Calculated properties

Compound & Symmetry & System & Method & Result \\
\hline
barium cobalt germanide (BaCo$_2$Ge$_2$) & I4/mmm, tetragonal & (001) surface, terminated by a half layer of Ba over Ge & r2SCAN & moment within spheres of topmost atoms (Co) 1.34 μB \\
CuGeO$_3$ (copper germanate) & R$\bar{3}$, rhombohedral & (02$\bar{2}$1) surface, terminated by Cu over O (out of CuO$_2$), O (out of GeO$_2$), O (out of GeO), Ge (out of GeO), GeO (out of GeO$_2$), O, CuO (out of CuO$_2$), Cu, O, O and GeO & r2SCAN & surface energy 0.94 J/m2 \\